NaBa$_2$AsTe (No. 129)
functional: r2SCAN+rVV10
energy above competing phases: 58 meV/atom